DFT results

nitrogen vacancy near the interface of silicon (111) with Si3N4, 3.6 Å into the amorphous Si3N4 from interface 2, at a site bonded to 3 Si
functional: r²SCAN
remark: one site in one model; one charge is only metastable; includes a wider rearrangement of the stack; the carrier is trapped on other atoms nearby; its rebonding leaves an atom further out short of a bond; not converged with the cell's size; the same calculation in HSE06 missed its lab check
+1/0 trap level above the silicon valence band edge: 1.05 eV

HfC (hafnium carbide) (Fm-3m), indium diffusion by exchange with a vacancy, on C's site, paired with a vacancy of C
functional: PBEsol on r2SCAN geometries
remark: the same calculation in r2SCAN missed its lab check
activation energy of diffusion at a fixed vacancy concentration: 3.46 eV

aqueous conversion of [Mo(C6H6O7)(OH)2(H2O)] (distorted octahedral, triplet, ligand bound by 1 alcohol OH and 2 carboxyl O, protonated at carboxyl O and coordinated alcohol O) to [MoO(C6H6O7)(H2O)2] (octahedral, singlet, ligand bound by 1 alcohol O and 2 carboxyl O, protonated at carboxyl O ×2), balanced by liquid water; ligand, in any protonation state: citrate
functional: ωB97M-V/SMD//B3LYP-D4 with no outer waters
remark: not checked against measurements
ΔG⦵ at 25 °C: 1.1 kJ/mol

ZnO (P63mc) with P on 6.25% of the Zn sites (2.6×10²¹ cm⁻³), periodic array of neutral dopants, at the undoped r2SCAN lattice, site symmetry m, no spin-orbit coupling
functional: TASK on r2SCAN geometries
remark: the same calculation in HSE06 missed its lab check; the mass is rough, as the band is strongly mixed
electron optical mass: 0.648 m_0
bare free-carrier plasmon energy: 2.37 eV

the aqueous cleavage of the Ti-O bond of Ti(OH)F2-OTi(OH)3 (a cluster model of TiO2) by OH⁻, 3 further explicit waters, etchant at 1 mol/L, hydrolysis
functional: LC-ωPBE-D3(BJ)/SMD//B3LYP-D4
remark: this method missed its lab check; the metal has fewer neighbors than in many solids, so may react far more easily than its film; the metal may hold too few waters; ωB97M-V's barriers on metals are below measured ones; forms with a further bridge, which can be much lower, were left out
Gibbs energy of activation at 25 °C taken as the largest increase from the reactants or any preceding minimum: 36.4 kJ/mol
common logarithm of the transition-state theory (TST) rate per bond per second in 1 molar etchant at 25 °C: 6.4

tetragonal P42/nmc HfO2 co-doped with La on 12.5% of cation sites and F on 6.25% of anion sites, stress-free, one quasi-random Hf28La4O60F4 cell
functional: PBEsol
remark: the same calculation in r2SCAN+rVV10 missed its lab check; the tetragonal cell is distorted, and is tetragonal only on average
average clamped static dielectric constant: 29.1
smallest principal static relative permittivity, strain-clamped: 26.9
intermediate principal value of the clamped static dielectric tensor: 28.6
largest principal static ε_r at constant strain: 31.9

amorphous InZnO_x (In/Zn = 1/2), O atom (bonded to 2 In and 2 Zn; to 2 In and 3 Zn without the defect; 2.87 Å from the defect) at an O vacancy holding two H (charge 0; as two H on metals; the missing O was bonded to 2 In and 2 Zn; nearest metals In at 2.1 Å, Zn at 2.2 Å, Zn at 2.4 Å, In at 2.8 Å and Zn at 3.0 Å)
functional: HSE06 on r2SCAN geometries
remark: such values missed their lab check; a learned potential made the glass; includes a lasting rearrangement of the glass
C_Q(¹⁷O): 1.78 MHz

amorphous In-Zn oxide (In:Zn = 1:1), In atom (bonded to 5 O; 3.90 Å from the defect) at an O vacancy holding one H (charge +1; as H on metal; the missing O was bonded to 1 In and 3 Zn; nearest metals In at 1.8 Å, Zn at 2.1 Å, Zn at 2.3 Å, Zn at 3.1 Å and Zn at 3.3 Å)
functional: HSE06 on r2SCAN geometries
remark: such values missed their lab check, which had only other elements; a learned potential made the glass; includes a lasting rearrangement of the glass; the sign means little, as η is near 1
indium-115 quadrupolar coupling C_Q: -310 MHz